Task: estimate the DFT-r2SCAN result for PrAsS (space group #62).
Answer: S quadrupolar coupling constant CQ (absolute value) 4.02 MHz and highest nuclear quadrupole resonance frequency of sulfur 2.04 MHz

Q: What does DFT-r2SCAN give for SrPd₃B (space group #107)?
A: The ΔEf is -0.48 eV/atom.

Q: What does DFT-r2SCAN give for CsNa3TiO4 (space group P-1)?
A: The hole effective mass along a direction 15° from [101] is 8.6 m₀, the hole effective mass along a direction 17° from [111̄] is 12 m₀ and the hole effective mass along a direction 19° from [11̄0] is 40 m₀.

Task: estimate the DFT-r2SCAN result for ordered BaGa₀.₅Al₃.₅ (space group #115).
Answer: bare conduction-electron plasma energy Ep 3.73 eV, minimum principal-axis bare plasma energy ħω_p,min 1.96 eV, position of the lowest plasmon resonance 11.85 eV, solar-weighted absorptance of an optically thick sample 40 %, luminous transmittance of a 10 nm thick film 13 % and width of the hyperbolic frequency range 0.00 eV

Task: estimate the DFT-r2SCAN result for SrLa₂S₂F₄ (space group #139).
Answer: shear elastic modulus 47.2 GPa, Young's modulus 121 GPa, Poisson coefficient 0.28, D_calc 5.15 g cm⁻³, K 91.6 GPa and universal anisotropic index 0.06

Task: estimate the r2SCAN+rVV10 result for Hg·NH3 (space group Aem2).
Answer: Hg 5d electron count per atom (filled states) 10, occupied Hg 5d band center relative to the Fermi level -7.00 eV, N 2p electron count per atom (filled states) 4.4, occupied N 2p band center relative to the Fermi level -6.40 eV, H 1s electron count per atom (filled states) 0.5 and occupied H 1s band center relative to the Fermi level -8.25 eV

Task: estimate the r2SCAN+rVV10 shifted to the HSE06 gap result for FrPd₂S₃ (space group #166).
Answer: long-wavelength limit of the optical refractive index n∞ 2.87, electronic part of the relative permittivity (εel) 8.22, 589 nm refractive index 4.03, zero-frequency electronic birefringence Δn(0) 0.581, birefringence (λ = 589 nm) 1.651 and direct optical absorption onset E_onset at 1 μm⁻¹ 1.85 eV

Task: estimate the DFT-r2SCAN result for TiZn₁₃ (space group #12).
Answer: Ti 3d electron count per atom (filled states) 3.7, occupied Ti 3d band center relative to the Fermi level -1.39 eV, Zn 3d electron count per atom (filled states) 10 and occupied Zn 3d band center relative to the Fermi level -7.64 eV

Task: estimate the DFT-r2SCAN result for Ni₅SnGe (space group #123).
Answer: volume 12.8 Å³ per atom

Task: estimate the DFT-r2SCAN result for Ca₂ScHfP₄ (space group #10).
Answer: unscreened plasma frequency 3.08 eV, rms band velocity at the Fermi level 5.18 ×10⁵ m/s, interconnect figure of merit ρλ 28.5 ×10⁻¹⁶ Ω m², minimum plasma energy ħω_p 2.34 eV, largest intraband plasma frequency 3.43 eV and resistivity scaling figure of merit ρλ for the best axis 23.5 ×10⁻¹⁶ Ω m²

Task: estimate the DFT-r2SCAN result for TbTiSi (space group #129).
Answer: Tb 5d partial density of states at the Fermi level per eV per Tb atom 0.51, Ti 3d partial density of states at the Fermi level per eV per Ti atom 0.53 and Si 3p partial density of states at the Fermi level per eV per Si atom 0.097

Q: What does DFT-r2SCAN give for Tm₆Ni₂Sn (space group #71)?
A: The intensity reflection coefficient at 450 nm is 48 %, the intensity reflection coefficient at 550 nm is 52 %, the intensity reflection coefficient at 633 nm is 55 % and the intensity reflection coefficient at 650 nm is 55 %.

Task: estimate the DFT-r2SCAN result for Pd₄Pt₂In (space group #12).
Answer: average Bader volume of Pd 15.3 Å3, average Bader volume of Pt 16.9 Å3 and average Bader volume of In 13.9 Å3

Q: What does DFT-r2SCAN give for Cu₂Au₂Bi (space group #127)?
A: The (ρλ)_max (worst transport axis) is 12.8 ×10⁻¹⁶ Ω m².

Task: estimate the DFT-r2SCAN result for ZrNiPtZn (space group I-4m2).
Answer: bare conduction-electron plasma energy Ep 2.74 eV, minimum principal-axis bare plasma energy ħω_p,min 2.64 eV, position of the lowest plasmon resonance 15.01 eV, solar-weighted absorptance of an optically thick sample 45 %, luminous transmittance of a 10 nm thick film 21 % and width of the hyperbolic frequency range 0.00 eV

Q: What does r2SCAN+U give for α-Fe₂O(PO₄)?
A: The average electron effective mass is 39.00 m₀.